First-principles data

When TiSi2O6 [C2] (on the lattice of SnSi2O6) is calculated with HSE06 hybrid DFT, the calculated band-gap energy is 6.2 eV.
We ran PBE+D3(BJ) on ZrI4 [C2/c] (ε_biax = -2.25% in the (001) plane) and found that its lattice constant a is 13.19 Å, its lattice parameter b is 8.076 Å, its c is 7.117 Å, its density ρ is 5.247 g/cc, its avg. NN distance r_NN is 2.778 Å and its distance from zirconium to the closest atom in its first coordination shell is 2.708 Å. Measurements on unstrained ZrI4 (phase not stated) find a density of 4.793 g/cm³.